WCuAl4 (P4/mmm) was studied in EAM (force field) (remark: doubtful: it relaxed to a cell whose proportions differ from the given one's by over 8%), where its elastic constant C11 equals 49.26 GPa, its elastic constant C12 equals 101.9 GPa, its elastic constant C13 equals 66.55 GPa, its elastic constant C33 equals 84.92 GPa and its elastic constant C44 equals 16.16 GPa.